r²SCAN predicts that V at the Mo(110)/β-Si₃N₄(0001) coincidence interface (one solute atom per 1.05 nm², matched at 15:2 surface cells, rotated by 19.5°, Si3N4 strained by 3.6% and 1.5%) (remark: this method missed its lab check; an idealized interface, with no sites tried inside the Si3N4; the fracture surfaces are metastable; the parted face has a broken bond, near which the guest sits; includes a transfer of charge that parted faces wouldn't have) has a change in ideal work of separation per segregant atom, Rice-Wang thermodynamic model, segregant on the Si₃N₄ fracture surface (negative if embrittling) of -2.02 eV and a solute effect on work of separation, ΔW_sep per unit area, solute on the Si₃N₄ cleavage surface of -0.31 J/m2. r²SCAN predicts that a nearest-neighbor Zn_Ga–Zr_Ga pair in beta-gallium sesquioxide (#12) (charge 0, on the Ga site with 6 O at 1.94 to 2.07 Å) has a net atomic charge from Bader analysis for one Ga atom 2.8 Å from the center of the defect of 2.00 e, a net atomic charge from Bader analysis for one O atom 3.3 Å from the center of the defect of -1.29 e, a 2-atom average of the O net atomic charge (Bader) at 3.4 Å from the defect center of -1.31 e, a net atomic charge from Bader analysis for one O atom 3.5 Å from the center of the defect of -1.34 e, a net atomic charge from Bader analysis for one O atom 3.7 Å from the center of the defect of -1.30 e and a net atomic charge from Bader analysis for one Ga atom 4.0 Å from the center of the defect of 2.00 e. r²SCAN+rVV10//rev-vdW-DF2 predicts that the transfer of one hydrogen atom from H₂O* to the surface, leaving OH*, on Mo(110) initially covered with 2.3 EtCp groups/nm² (1.75 nm² cell) (remark: the same calculation in rev-vdW-DF2 missed its lab check on clean surfaces' barriers; any barrier to entering the layer is left out) has a transition-state energy relative to the gas-phase reactant of -0.26 eV. HSE06-D3(BJ)//r²SCAN+rVV10 with a ωB97M-V cluster correction predicts that the etch step (*O)SiF3 + *Si-F → *O-*Si + SiF4(g), where the two that stay were already bonded before the step (SiF4 leaving, with a neighbour's F; once the site has reacted with 1 HF) on amorphous SiO₂ slab carrying 4.1 F atoms per nm² of surface (at the Si that starts bonded to F at 1.56, F at 1.57, F at 1.57 and O at 1.61 Å, whose 1.61 Å bond breaks, 1.45 nm² cell) (remark: r2SCAN+rVV10 missed its lab check on desorption; one patch of a glass that a learned potential made; one site of one small amorphous model; the surface is metastable, as it has a lower form) has a reaction energy ΔE with the products at infinite separation of 3.34 eV. r²SCAN gives sp²-bonded amorphous BN with a single Ge interstitial (charge +2, mean over cells' lowest sites) (remark: this method missed its lab check; the glass is a bond-switching model) a nearest-neighbour distance from Ge of 1.89 Å. RPBE//rev-vdW-DF2 gives the reaction Al(iPr-amd)Cl* → Al(iPr-amd)* + Cl* on Al/Cu-terminated η2-CuAl(001) (axes b < c < a) (iPr-amd: N,N'-diisopropylacetamidinate) (remark: this method puts whole depositions too far uphill) a surface reaction energy ΔE, each adsorbate in its own cell of 0.21 eV. HSE06-D3(BJ)//r²SCAN+rVV10 gives the reaction SiH3CH3(g) → SiH2CH3* + H* (dissociative adsorption) at the two atoms of one dimer (bare Ge and bare Ge) on clean Ge(001)-2×1, strained by −1.5% in its plane (2.48 nm² cell) (remark: not checked against measurements) an E_ads of the unreacted molecule (negative = bound) of -0.63 eV and an energy of reaction, from isolated reactants to product of -1.68 eV. optB86b-vdW on r²SCAN geometries gives the point defect Pt_O in tetragonal IrO₂ (iridium(IV) oxide) (#136) (remark: not checked against measurements) a dissolution energy of Pt with bulk Pt and O₂ as reference states of 6.74 eV. r²SCAN+rVV10 gives the etch step *RuF3 + *F → RuF4(g) (the Ru is an adatom, and takes F from the terrace) on RuAl(110) with 9.0 F per nm² on the terrace (1.00 nm² cell) (remark: other bonds change too; r2SCAN+rVV10's magnetism here may be an artefact; the saddle may be that of another motion) a q_TS(F) of the reacting atom (Bader) of -0.87 e. LAK on r²SCAN geometries predicts that an O atom (bonded to 2 Ga and 1 Zn; 3.99 Å from the defect) at interstitial H (charge +1; as a hydroxyl; nearest metals Ga at 2.3 Å, Ga at 2.3 Å, Zn at 2.4 Å, Ga at 2.7 Å and Zn at 3.0 Å) in non-crystalline Ga-Zn oxide of metal composition Ga:Zn = 1:1 (remark: such values missed their lab check; a learned potential made the glass; includes a lasting rearrangement of the glass) has an oxygen-17 quadrupolar coupling C_Q of 3.95 MHz. LAK on r²SCAN geometries gives an O atom (bonded to 2 In and 1 Ga at 1.86 to 2.28 Å) in amorphous In-Ga oxide (In:Ga = 2:1) (defect-free, quenched sample 5) (remark: such values missed their lab check; a learned potential made the glass) an oxygen-17 quadrupolar coupling C_Q of 4.30 MHz. HSE06 + transition-state theory with a kT/h prefactor predicts that oxygen vacancy near the Al₂O₃/In₀.₅Ga₀.₅As(110) interface (2.3 Å into the amorphous Al2O3 from interface 1, the upper (110) face of In0.5Ga0.5As against Al2O3, total charge +1, reaction: H in the O vacancy → the vacancy + H on a nearby anion) (remark: one path at one site in one model; not checked against measurements) has a common logarithm of the forward rate coefficient in s⁻¹, with zero-point correction, at 125 °C of -12.9, a common logarithm of the forward rate coefficient in s⁻¹, with zero-point correction, at 400 °C of -2.1, a log10 k_r (s⁻¹, ZPE-corrected, T = 125 °C) of 2.1 and a log10 k_r (s⁻¹, ZPE-corrected, T = 400 °C) of 6.8. DD-r²SCAN predicts that C on P's site next to C on P's site in zinc-blende InP (F-43m) (in its lowest form at each charge) (remark: the pair may not be bound) has a lowest eigenvalue of the elastic dipole tensor in charge state -2, with the Fermi level at the VBM (positive for lattice expansion) of -20.0 eV, a middle of the three eigenvalues of the elastic dipole P, charge state q = -2, Fermi level pinned at the VBM, P > 0 for expansion of -18.4 eV and a largest eigenvalue of the defect force-dipole tensor at charge -2, with the Fermi level at the valence band edge (positive when the defect expands the lattice) of -18.4 eV. transition-state theory on r²SCAN+rVV10 with PBEsol's prefactor gives an Au adatom on Hf(0001) (remark: this method missed its lab check on barriers; the program warned about an electronic state; the slab's magnetism may be an artefact) a hopping rate per path in the easiest direction at 25 °C of 1.5e+08 s⁻¹, a hopping rate per path in the easiest direction at 100 °C of 9.2e+08 s⁻¹, a hopping rate per path in the easiest direction at 250 °C of 7.5e+09 s⁻¹ and a hopping rate per path in the easiest direction at 400 °C of 2.4e+10 s⁻¹. DD-r²SCAN predicts that a nearest-neighbor S_N–Hᵢ pair in cubic BN (boron nitride) (#216) (in its lowest form at each charge) (remark: not checked against measurements) has a lowest principal elastic dipole moment at charge 0 (positive sign: defect expands the lattice) of 32.9 eV, a P_2 (q = 0), elastic dipole tensor eigenvalue with P_1 ≤ P_2 ≤ P_3 (positive for expansion) of 32.9 eV and an elastic dipole tensor, max. principal value (q = 0, > 0 for expansion) of 33.5 eV. r²SCAN gives an O atom (bonded to 1 In and 2 Ga; 3.86 Å from the defect) at an O vacancy holding two H (charge 0; as two H on metals; the missing O was bonded to 1 In and 2 Ga; nearest metals Ga at 2.0 Å, In at 2.0 Å, Ga at 2.4 Å, Ga at 3.0 Å and Ga at 3.2 Å) in non-crystalline In-Ga oxide of metal composition In:Ga = 1:5 (remark: not checked against measurements; a learned potential made the glass; with the core hole its sign may differ) an initial-state O 1s core-level shift (CLS) from the mean O binding energy in the defect-free film of 0.50 eV and a change in the atom's initial-state O 1s binding energy on introducing the defect of 0.13 eV. rev-vdW-DF2 predicts that the reaction NiCpN* → Ni(Cp)* + N* on Al-terminated NiAl(100) (remark: this method missed its lab check) has an E_a from the adsorbed reactant of 0.45 eV. PW6B95-D3(BJ)//ωB97X-D3(BJ) gives the pre-reaction complex of the gas-phase protolysis PtF₆ + N₂H₄ → Pt(NH₂NH)F₅ + HF (triplet) (remark: not checked against measurements; strong spin-orbit coupling is left out) an enthalpy relative to the separated reactants at 298 K of -330.4 kJ/mol. DD-r²SCAN gives Y on Al's site next to Zr on Al's site in wurtzite AlN (P63mc) (in its lowest form at each charge) (remark: not checked against measurements) a charge-state -1 relaxation volume, Fermi level pinned to the valence band edge of 23.1 Å3, a charge-state -1 relaxation volume, Fermi level pinned to the conduction band edge of 16.1 Å3, a formation energy shift per percent of tensile biaxial (001) strain, q = -1, at E_F = E_V of -784 meV/%, a strain derivative of the defect formation energy for uniaxial stress along [100] (tensile strain positive), charge state -1, E_F at the VBM, minimum over defect orientations of -290 meV/% and a strain coefficient of the formation energy (tension positive) for uniaxial loading along [100] with free lateral relaxation, most positive over orientations, charge -1, Fermi level at E_V of -274 meV/%. r²SCAN gives Rh migration by the vacancy mechanism in OsAl (Pm-3m) (on Os's site, paired with a vacancy of Os) (remark: this method missed its lab check) an extrinsic diffusion activation energy (fixed vacancy concentration) of 2.84 eV. r²SCAN on HSE06 geometries predicts that a nearest-neighbor Si_Zr–Sr_Zr pair in m-zirconium(IV) oxide (charge -1, spin 1/2, about C1 symmetry) (remark: this charge is never the stable one) has a summed spin population Σρ(O) of 1.02 electrons, a summed spin population Σρ(Si) of 0.00 electrons, a summed spin population Σρ(Sr) of 0.01 electrons and a summed spin population Σρ(Zr) of -0.02 electrons. r²SCAN+rVV10 predicts that the reaction N-GaEt2* + N2H4 → N-GaEt(NHNH2)* + C2H6 (co-reactant's ligand exchange; following N-H* + GaEt3 → N-GaEt2* + C2H6; the grafted Ga is bonded to one N and one NH2 of the surface) on β-Si3N4(0001) with 6.0 NH2 and 6.0 NH per nm² (1.50 nm² cell) has a newly formed Ga–N bond distance in the final state of 1.94 Å and a newly formed H–N bond distance in the final state of 1.02 Å. RPBE + harmonic transition-state theory on rescaled rev-vdW-DF2 geometries and vibrations predicts that outward diffusion of P at the Si-terminated tetragonal MoSi2(112) surface (1.2 P atoms/nm², from its most stable site up to 2.15 Å deep to that on the surface) (remark: not checked against measurements; a host atom moved far off its site; metastable, as a structure with a displaced host atom lies over 1 eV lower; the saddle leads to a state with a displaced host atom) has a log₁₀[k(200 °C)/s⁻¹] of 12.5, a log₁₀[k(300 °C)/s⁻¹] of 12.7 and a log₁₀[k(400 °C)/s⁻¹] of 12.7. PBE0-D3(BJ)//ωB97X-D3(BJ) predicts that the gas-phase dissociation Fe(CO)4(PF3) → Fe(CO)3(PF3) + CO (remark: not checked against measurements; the double hybrid and the other functionals disagree; a ground state's spin is unsure) has a D_0 of 1.61 eV.